compound	case	method	remark	I$_{IR}$ per cell (E ⊥ surface) [km/mol]
hydroxylated α-cristobalite SiO$_2$(101) (single silanols, 4.9 OH/nm²)	band of the twist of CH2 bonded to C and Ru (mixed with the rock of CH2 bonded to C and Ru; 2 modes per cell) at the reacting site after the step O-H* + Ru(EtCp)(dmpd) → O-Ru(dmpd)* + EtCpH (dmpd = 2,4-dimethylpentadienyl), 1.6 nm² supercell	PBEsol	not checked against measurements; the product may have lower forms	0.7